CuLi3Nb4O12 (P1, no. 1) | HSE06 | calculated SOC-corrected band gap: 2.54 eV
AuBa2NRu (P4/mmm, no. 123) | HSE06 | calculated SOC-corrected band gap: 0.00 eV
RhPd3Pt8 (P1) | r2SCAN | calculated SOC-corrected band gap: 0.00 eV
Ca2NiRhSb2 (Ibam) | r2SCAN | calculated SOC-corrected band gap: 0.00 eV
Li6Tl3In (P21/m) | r2SCAN | calculated SOC-corrected band gap: 0.00 eV
NbSiW (Pnma, no. 62) | r2SCAN | calculated SOC-corrected band gap: 0.00 eV
MoPd6Pt (Amm2) | r2SCAN | calculated SOC-corrected band gap: 0.00 eV
Au2Ba3Sr2 (C2/m, no. 12) | r2SCAN | calculated SOC-corrected band gap: 0.00 eV
As4HfNi3PdTi2 (Pm, no. 6) | r2SCAN | calculated SOC-corrected band gap: 0.00 eV
Au6Pd12Zr (R-3, no. 148) | r2SCAN | calculated SOC-corrected band gap: 0.00 eV
AgAu8Ga6 (R-3) | r2SCAN | calculated SOC-corrected band gap: 0.00 eV
PuPt2Si2 (P4/nmm) | r2SCAN | calculated SOC-corrected band gap: 0.00 eV